r2SCAN+rVV10//PBE0-D3(BJ) gives the gas-phase reaction Cu(Me-amd) → Cu + Me-amd (Me-amd: N,N'-dimethylacetamidinate) (remark: not checked against measurements) a Δ_rH(298 K) of 250.8 kJ/mol.

r2SCAN-D4//PBE0-D3(BJ) predicts that the gas-phase reaction RuOF → RuO + F (remark: not checked against measurements; a ground state's spin is unsure; spin-orbit coupling is treated only roughly) has a Δ_rH(298 K) of 439.5 kJ/mol.